low-density amorphous InGaZnO₄ (5.24 g/cm³), H atom (neighbours Zn at 1.68 Å (which has 3 O), Zn at 1.74 Å (4 O); nearest O at 2.38 and 2.44 Å) with the most spin in its sphere at an O vacancy holding two H (charge +1; as two H on metals; the missing O was bonded to 2 In and 2 Zn; nearest metals In at 2.0 Å, In at 2.2 Å, Zn at 2.2 Å, Zn at 2.3 Å and Ga at 3.4 Å)
functional: HSE06 on r2SCAN geometries
remark: a learned potential made the glass; this form is never the stable one in HSE06
one-third of the trace of the ¹H hyperfine tensor: 761 MHz
principal hyperfine parameter Aii of ¹H (smallest in magnitude): 759 MHz
intermediate-magnitude principal value of the ¹H hyperfine tensor: 760 MHz
¹H A-tensor principal value (largest by absolute value): 763 MHz